Q: What does DFT (r2SCAN) give for LaCo3 (space group R-3m)?
A: The magnetic moment per atom is 0.00 μB per atom.